Simulation summary

compound  case  method  remark  result
substrate-free Hf$_{0.5}$Zr$_{0.5}$O$_{2}$ film with a thickness of 6 cation layers, cut parallel to the (101) plane of the polar Pca21 crystal  polar axis c, Hf and Zr in alternate planes, bare  r²SCAN+rVV10  not checked against measurements  avg. O bond length (O CN = 2, negative polar face) 1.99 Å; average Bader charge of 2-fold cation-coordinated oxygen at the negatively polarized surface -1.23 e; avg. O bond length (O CN = 3, negative polar face) 2.13 Å; average Bader charge of 3-fold cation-coordinated oxygen at the negatively polarized surface -1.31 e
substrate-free HfO$_{2}$ film with a thickness of 6 cation layers, cut parallel to the (010) plane of the polar Pca21 crystal  polar axis c, 2×1 cell, bare  r²SCAN+rVV10  not checked against measurements  mean bond length of oxygen with 2 cation neighbours on the face of lower vacuum level E$_{vac}$ 1.96 Å; mean Bader charge on O atoms coordinated by 2 cations on the lower-vacuum-level face -1.22 e; mean bond length of oxygen with 3 cation neighbours on the face of lower vacuum level E$_{vac}$ 2.12 Å; mean Bader charge on O atoms coordinated by 3 cations on the lower-vacuum-level face -1.34 e; mean bond length of oxygen with 4 cation neighbours on the face of lower vacuum level E$_{vac}$ 2.21 Å; mean Bader charge on O atoms coordinated by 4 cations on the lower-vacuum-level face -1.37 e
substrate-free ZrO$_{2}$ film with a thickness of 6 cation layers, cut parallel to the (100) plane of the polar Pca21 crystal  polar axis c, with 1 H2O taken up on each face per 26 Å² cell  r²SCAN+rVV10  not checked against measurements  avg. bond length of surface O (CN = 2) 2.00 Å; average Bader charge of 2-fold coordinated surface O -1.24 e; avg. bond length of surface O (CN = 3) 2.15 Å; average Bader charge of 3-fold coordinated surface O -1.36 e; average M–OH bond length for surface OH coordinated to 2 cations 2.17 Å; average Bader charge on surface OH groups coordinated to 2 metal atoms -0.68 e
(110) slab in vacuum with 2 cation layers cleaved from bulk α-PbO$_{2}$-type TiO$_{2}$ (space group Pbcn)  indexed on a 4.5 × 5.5 × 4.9 Å cell, bare  r²SCAN+rVV10  not checked against measurements  avg. bond length of surface O (CN = 2) 1.82 Å; average Bader charge of 2-fold coordinated surface O -1.03 e; avg. bond length of surface O (CN = 3) 1.95 Å; average Bader charge of 3-fold coordinated surface O -1.21 e